DFT results

r2SCAN+rVV10 run on ScSbSe3 (space group R3m) finished: m_e* = 0.88 m_e
r²SCAN run on In2RhRu (space group P4/mmm) finished: volume-specific absorption cross-section σ_abs/V of a small sphere in H₂O (400–700 nm) = 18 μm²/μm³, volume-specific absorption cross-section σ_abs/V of a small sphere in H₂O (700–1350 nm) = 7.0 μm²/μm³
r2SCAN+U run on Mn2Sn3O8 (space group C2/m) finished: per-atom electron population of the occupied Mn(3d) states = 5.2, VBM-referenced center of mass of the occupied Mn 3d partial DOS = -2.52 eV, per-atom electron population of the occupied Sn(5s) states = 0.6, VBM-referenced center of mass of the occupied Sn 5s partial DOS = -7.58 eV, per-atom electron population of the occupied Sn(5p) states = 0.9, VBM-referenced center of mass of the occupied Sn 5p partial DOS = -5.05 eV
r²SCAN run on Ru3CoMn4 (space group P4/mmm) finished: per-atom electron population of the occupied Mn(3d) states = 5.6, band center ε_3d − E_F of occupied Mn states = -2.59 eV, per-atom electron population of the occupied Co(3d) states = 7.9, band center ε_3d − E_F of occupied Co states = -1.88 eV, per-atom electron population of the occupied Ru(4d) states = 7.4, band center ε_4d − E_F of occupied Ru states = -2.74 eV